Simulation summary

Within r2SCAN+rVV10, Mo₃ScCo₈ (P1) (short dopant–dopant distance) (remark: doubtful: it includes the strain energy of another functional's geometry) is found to have an interaction energy of the pair (negative for attraction) of -1.766 eV.
Cd₃STe₂(11-20) surface (P3m1) (slab thickness = 8.9 Å) was studied in DFT-PBEsol, where its ionization potential equals 5.46 eV.